Compound	Symmetry	Case	measured	Functional	Remark	Work function φ [eV]
Ti6NO	P-31c	(10-11) surface, 8.0 Å film	-	PBEsol	-	3.3
YSI	-	Br substituting for S in a sheet, 1 in 12	-	SCAN+rVV10	doubtful	3.8
Y₆SbTe₃S₂	C2/m	(010) slab, 18.5 Å thick	-	HSE06	-	2.8
epsilon-Fe2N-type W₂C	-	(112̄0) slab, 5.2 Å thick	W2C (phase not stated): work function 4.58 eV (thermionic emission)	BEEF-vdW	-	4.2
Ti₆Al₂O	P3̄m1	(0001) slab, 13.9 Å thick	-	vdW-DF-C09	-	4.1
NbRuCu	I4mm	(110) slab, 9.1 Å thick	-	BEEF-vdW	-	4.8
TiTaMnIr	-	(110) surface slab, ≈9 Å thick, Ir → Pd substitution at the outermost Ir sites	-	r2SCAN	-	4.5
Sc₄GaC₂Sb	P6̄m2	(112̄0) slab, 5.0 Å thick	-	PBEsol	-	3.5